Computed values

Task: estimate the DFT-PBEsol result for rock-salt neptunium mononitride.
Answer: V/N 14 A^3/atom

Task: estimate the SCAN result for BiNaCl6 (space group #166).
Answer: computed smallest direct gap 0.929 eV

Q: What does DFT-HSE06 give for OsTiSr2O6 (space group #225) (remark: without LO-TO splitting)?
A: The ω_max(Γ) is 831 cm-1.

Task: estimate the rev-vdW-DF2 result for AsN9 (space group #148) (lattice fixed to that of SbN9).
Answer: computed smallest direct gap 3.231 eV